HfRhSi (Pnma) | DFT-r2SCAN | interband ε2 at 0.5 eV 24 | interband ε2 at 0.75 eV 17 | interband ε2 at 1 eV 20 | interband ε2 at 1.25 eV 26 | interband ε2 at 1.5 eV 26 | interband ε2 at 2 eV 23
Y4CuO7 (C2/m) | DFT-r2SCAN | C46 -40.3 GPa
NaMg3(HAsO4)2(AsO4) (C2/c) | DFT-r2SCAN | me* 0.45 m_e
MgCuP (F-43m) | DFT-r2SCAN | number of electrons in occupied 3d states per Cu atom 9.8 | occupied Cu 3d band centre relative to the VBM -2.92 eV | number of electrons in occupied 3p states per P atom 4.8 | occupied P 3p band centre relative to the VBM -3.84 eV
CrPt5 (P-62m) | DFT-r2SCAN | Cr 3d partial density of states at the Fermi level per eV per Cr atom 1.20 | Pt 5d partial density of states at the Fermi level per eV per Pt atom 1.09
Gd3Ag2Al7 (R-3m) | DFT-r2SCAN | magnetization 1.10 T | spin polarization of the density of states at the Fermi level -19 %
CaYCuTeSe2 (Cmcm) | r2SCAN+rVV10 | n-type DOS effective mass 1.1 m_e | CB effective density of states at 300 K 3e+19 cm⁻³ | energy difference between the first and second conduction bands 0.19 eV | effective mass (holes) 0.55 m_e | density of states effective mass of holes 1.6 m_e | hole effective density of states (Nv) at 300 K 5e+19 cm⁻³
PdZn2Al6 (Immm) | DFT-r2SCAN | C11 153 GPa | C12 74.2 GPa | C13 38.9 GPa | C22 141 GPa | C23 72.8 GPa | C33 174 GPa